Task: estimate the PBE+D3(BJ) result for a sheet of TaSnS4 [P2/m] (1 layer).
Answer: cleavage energy 0.41 J/m2

Q: What does PBE+D3(BJ) give for an ultrathin sheet of Sn2S3Se [Pm, No. 6] (2 layers)?
A: The cleavage energy is 0.33 J/m2.